| Compound | Symmetry | Case | Theory | Remark | Defect formation energy [eV] |
|---|---|---|---|---|---|
| HfZr2Zn3 | P4/mmm, No. 123 | neutral missing zirconium atom, 24-atom cell, from the pure elements | HSE06 hybrid DFT | doubtful: it includes the strain energy of another functional's geometry | 2.3 |
| Pd3NiSi4 | Pm, No. 6 | neutral missing palladium atom (site 2 of 3), 32-atom cell, from the pure elements | HSE06 hybrid DFT | doubtful: it includes the strain energy of another functional's geometry | 2.8 |
| RuBr3 | P6_3/mcm, No. 193 | neutral copper at an interstitial site, 24-atom cell, Ru-rich | rVV10 | - | 0.3 |
| TiSnPtS6 | Cm, No. 8 | neutral titanium self-interstitial, 27-atom cell, from the pure elements | r2SCAN+rVV10 | - | -2.0 |
| Cs2CuMnCl6 | I4/mmm, No. 139 | neutral hydrogen at an interstitial site, 30-atom cell, from the pure elements | r2SCAN meta-GGA | doubtful | 0.3 |
| Ni4Zn | R-3m | neutral Zn-on-Ni antisite (next to 9 Ni and 3 Zn), 35-atom cell, Ni-rich | r2SCAN meta-GGA | doubtful | -0.1 |
| ordered AlP0.6Sb0.4 | Imm2, No. 44 | neutral aluminum-on-phosphorus antisite defect (site 2 of 2), 50-atom cell, from the pure elements | HSE06 hybrid DFT | doubtful: it includes the strain energy of another functional's geometry | 4.2 |
| GdMn4Cu3O12 | Im-3 | neutral Cu-on-Mn antisite, 40-atom cell, from the pure elements | DFT (PBEsol) | - | 3.3 |
| SrFe12O19 | P63/mmc | neutral O vacancy (site 5 of 5), 64-atom cell, from the pure elements | r2SCAN meta-GGA | - | 2.9 |
| MgSe2 | R-3m, No. 166 | neutral magnesium-on-selenium antisite defect, 24-atom cell, Se-rich | HSE06 hybrid DFT | doubtful: it includes the strain energy of another functional's geometry | 4.4 |
| Ag2CuAl | P2/m, No. 10 | neutral carbon at an interstitial site, 32-atom cell, from the pure elements | vdW-DF | doubtful: it includes the strain energy of another functional's geometry | 2.7 |
| Ta4Al3 | P6/mmm, No. 191 | neutral nitrogen at an interstitial site, 28-atom cell, Al-rich | r2SCAN+SOC | doubtful: it includes the strain energy of another functional's geometry | -0.8 |